Q: What does r²SCAN+rVV10 give for a (100)-oriented surface of Ag3Sn2Te4 (space group #15)?
A: The work function Φ is 5.00 eV.